With DFT (r2SCAN), we obtain for Fe14Ru4IrGa4Te4 in P4/mmm a largest atomic moment of 3.00 μB, a magnetisation of 1.19 T, a size of the spin polarisation at Fermi level of 36 % and a lead of parallel spins over the best other order of 21 meV per magnetic atom.